Simulation summary

Q: What does vdW-DF2 give for RuCoNi in P21/m?
A: The density of states within about 0.2 eV of the Fermi level is 1.438 states/eV per atom, the spin polarisation near the Fermi level is -16.11 % and the largest spin moment on one atom is 1.099 μB.

Task: estimate the DFT (PBEsol) result for ordered Hf₀.₇₅Zr₀.₂₅ in Pmm2 ((010) in-plane biaxial strain of +1.2%).
Answer: density of states within about 0.2 eV of the Fermi level 0.818 states/eV per atom, mean Fermi velocity 3.358 10⁵ m/s, energy relative to the unstrained cell 3.715 meV/atom and mean in-plane stress, positive in tension 2.311 GPa

Task: estimate the DFT (PBE) result for AuCu2Sn in Ama2.
Answer: density of states within about 0.2 eV of the Fermi level 0.259 states/eV per atom

Q: What does DFT (PBE) give for TiMoN in I4₁md (ε_[100] = -2.4%, uniaxial)?
A: The density of states within about 0.2 eV of the Fermi level is 0.796 states/eV per atom, the energy relative to the unstrained cell is 4.964 meV/atom and the uniaxial stress, positive in tension is -5.718 GPa.

Task: estimate the DFT (PBE) result for SnNiPF in P4/mmm.
Answer: density of states within about 0.2 eV of the Fermi level 1.077 states/eV per atom, mean Fermi velocity 2.305 10⁵ m/s, spin polarisation near the Fermi level -79.40 %, shear modulus (Hill average) 26.99 GPa, Young's modulus (Hill average) 70.91 GPa and elastic constant C11 77.79 GPa

Q: What does DFT (PBE) give for Au6SnSb in Pmm2?
A: The density of states within about 0.2 eV of the Fermi level is 0.324 states/eV per atom.

Q: What does r2SCAN meta-GGA give for Pd₂Co₂GeSi in P-6m2 (remark: not the ground state)?
A: The density of states within about 0.2 eV of the Fermi level is 0.380 states/eV per atom, the spin polarisation near the Fermi level is -29.36 % and the largest spin moment on one atom is 1.665 μB.

Q: What does DFT (PBE) give for MnP-type platinum monogermanide in Pnma (ε_[010] = -2%, uniaxial)?
A: The density of states within about 0.2 eV of the Fermi level is 0.254 states/eV per atom, the energy relative to the unstrained cell is 2.369 meV/atom and the uniaxial stress, positive in tension is -2.150 GPa.

Task: estimate the RPBE result for a two-dimensional structure of Nb₂SnMoS₈.
Answer: density of states within about 0.2 eV of the Fermi level 0.389 states/eV per atom

Q: What does DFT-LDA give for AlV in P-6m2 ((0001) in-plane biaxial strain of +1.5%)?
A: The density of states within about 0.2 eV of the Fermi level is 0.705 states/eV per atom, the energy relative to the unstrained cell is 6.825 meV/atom and the mean in-plane stress, positive in tension is 5.026 GPa.

Q: What does revPBE give for Fe₃Co₂Ni in P4/mmm?
A: The density of states within about 0.2 eV of the Fermi level is 1.006 states/eV per atom, the spin polarisation near the Fermi level is -71.21 % and the largest spin moment on one atom is 2.806 μB.

Task: estimate the DFT (PBEsol) result for ThCr2Si2-type BaRu₂As₂ in I4/mmm.
Answer: density of states within about 0.2 eV of the Fermi level 0.342 states/eV per atom

Q: What does DFT-LDA give for PtCuAl₃ in I4mm?
A: The density of states within about 0.2 eV of the Fermi level is 0.303 states/eV per atom.

Q: What does WC give for MnFe7 in Cmmm (+0.5% biaxial strain in the (010) plane)?
A: The density of states within about 0.2 eV of the Fermi level is 0.958 states/eV per atom, the spin polarisation near the Fermi level is 45.86 % and the largest spin moment on one atom is 2.211 μB.

Task: estimate the DFT (PBEsol) result for Cd₂Bi in P6₃/mmc.
Answer: density of states within about 0.2 eV of the Fermi level 0.467 states/eV per atom

Task: estimate the DFT (PBE) result for TiReSe₄ in P-6m2.
Answer: density of states within about 0.2 eV of the Fermi level 0.637 states/eV per atom, spin polarisation near the Fermi level 32.93 % and largest spin moment on one atom 0.373 μB